crystal & system & theory & remark & result \\
\hline
P in place of one Zr atom 4.3 Å below the Si-terminated ZrSi2(021) surface & axes c < a < b, P relaxes off the site & BEEF-vdW on rescaled rev-vdW-DF2 geometries & the same calculation in rev-vdW-DF2 missed its lab check on pure metals; reference state: metastable, as a structure with a displaced host atom lies lower & segregation energy E$_{seg}$ with respect to the same type of site at a depth of 4.6 Å (negative if this site is favoured) 0.14 eV \\
gaseous WOF4 & - & PBE0-D3(BJ) & - & r(W–F) between the central atom and the ligand 1.843 Å; r(W–O) between the central atom and the ligand 1.666 Å; q(W) from IAO population analysis, central atom 2.30 e; q$_{Bader}$ of the central W 3.28 e \\
fcc Cu(111) / Zr-terminated CuAl2-type Zr2Si(110) junction & stacking from bottom to top, 13:3 coincidence cell, strain ≤ 1.4%, close-packed rows rotated by 11° from one crystal to the next & r²SCAN & this method missed its lab check; an idealized interface & W$_{ad}$ (Zr$_2$Si on Cu) 2.99 J/m² \\
free-standing (100) slab of polar orthorhombic (Pca21) ZrO$_2$ with 6 cation layers & top and bottom surfaces each losing 1 O per 26 Å² cell and gaining 2 F per O lost, polar direction c & HSE06 on r²SCAN+rVV10 geometries & not checked against measurements; the k-mesh can miss a band edge & ionisation energy (mean of both faces) 9.09 eV; mean electron affinity of the two faces 3.37 eV; theoretical band gap E$_g$ (counting any surface states) 5.72 eV \\